compound, symmetry, case, functional, remark, result
cubic TaCo2, "Fd-3m, cubic", "In incorporated on the Co sublattice (In_Co), 1 of 16 replaced", GGA-PBEsol, -, density of states within about 0.4 eV of the Fermi energy 1.351 states/eV per atom; spin polarization ratio near the Fermi energy -0.82 %; maximum atom-resolved spin moment 0.027 μ_B
tetragonal TiRu6Al5, "I4/mmm, tetragonal", "neutral Al antisite on the Ru site (Al_Ru) (next to 6 Al and 2 Ti), cell size N_atoms = 24", N12, doubtful, density of states within about 0.4 eV of the Fermi energy 0.529 states/eV per atom
orthorhombic FeNiSnO4, "Imma, orthorhombic", "Bi incorporated on the Fe sublattice (Bi_Fe), 1 of 4 replaced", r2SCAN+rVV10, "doubtful: the average over energy may be far from the value at the Fermi level itself, and can even change the other way", density of states within about 0.4 eV of the Fermi energy 0.162 states/eV per atom
cubic RuFe2Ga, "F-43m, cubic", "neutral vacant Ru site (Va_Ru), cell size N_atoms = 32", r²SCAN, -, density of states within about 0.4 eV of the Fermi energy 0.681 states/eV per atom; spin polarization ratio near the Fermi energy -44.50 %; net spin magnetization integrated over the cell 46.63 μ_B; maximum atom-resolved spin moment 3.086 μ_B
triclinic Pt6Cu8SnPb, "P-1, triclinic", -, HSE, -, density of states within about 0.4 eV of the Fermi energy 0.235 states/eV per atom
rhombohedral HfZr2MoC4, "R3m, rhombohedral", "W incorporated on the Mo sublattice (W_Mo), 1 of 4 replaced", HSE, "doubtful: the cells may differ in a second way, such as a distortion that only some of them made, so their differences needn't come from the stated change", density of states within about 0.4 eV of the Fermi energy 0.159 states/eV per atom
orthorhombic Au5Sb3, "Pmm2, orthorhombic", "neutral Au antisite on the Sb site (Au_Sb) (site 3 of 3), cell size N_atoms = 32", GGA-PBEsol, doubtful, density of states within about 0.4 eV of the Fermi energy 0.352 states/eV per atom
wolframite-type iron(II) molybdate, -, -, SCAN+rVV10, -, density of states within about 0.4 eV of the Fermi energy 0.423 states/eV per atom; spin polarization ratio near the Fermi energy -99.61 %; maximum atom-resolved spin moment 3.815 μ_B
Pt3TeSSe4, P3m1, "neutral S vacancy, 36-atom cell", rVV10, -, density of states within about 0.4 eV of the Fermi energy 0.324 states/eV per atom
cubic SrMg4La, "F-43m, cubic", -, HSEsol, -, density of states within about 0.4 eV of the Fermi energy 0.655 states/eV per atom
tetragonal ZrTi2TaN, "P4/mmm, tetragonal", -, HSE, -, density of states within about 0.4 eV of the Fermi energy 0.497 states/eV per atom
trigonal Zr3NiCu2Al3, "P31m, trigonal", "neutral Cu self-interstitial (Cu_i), cell size N_atoms = 27", OFR2, -, density of states within about 0.4 eV of the Fermi energy 0.554 states/eV per atom
ReB2-type tungsten diboride, "P63/mmc, hexagonal", "S incorporated on the B sublattice (S_B), 1 of 16 replaced", DFT-LDA, -, density of states within about 0.4 eV of the Fermi energy 0.242 states/eV per atom
RuCoAg2, P-3m1, -, rSCAN, -, density of states within about 0.4 eV of the Fermi energy 0.717 states/eV per atom; spin polarization ratio near the Fermi energy -41.30 %; maximum atom-resolved spin moment 1.973 μ_B
orthorhombic VCr7, "Cmmm, orthorhombic", -, HSEsol, -, density of states within about 0.4 eV of the Fermi energy 0.406 states/eV per atom
tetragonal Ta2Co, "I4/mcm, tetragonal", -, r2SCAN+SOC, -, density of states within about 0.4 eV of the Fermi energy 0.862 states/eV per atom